With DFT-LDA, we obtain for Rb₂HgGeSe₄ in I4̄ a mean atomic volume of 30.0 Å^3/atom.

Calculations on AsSeCl in P3m1 with rVV10 yield a calculated VBM–CBM gap of 0.96 eV.

Calculations on ScAlO₃ in Pmn2₁ (in the unit cell of GaAlO₃) with DD-PBE0 yield a calculated E_g (direct) of 6.691 eV.

With r2SCAN meta-GGA, we obtain for L12 MnNi3 in Pm-3m (-1% uniaxial strain along [110]) a theoretical density of 8.631 g/cm³, a mean NN distance of 2.484 angstrom, a minimum first-shell distance around Mn of 2.484 angstrom, a distance from manganese to the furthest atom in its first coordination sphere of 2.510 angstrom and an average transverse strain of 0.260 %.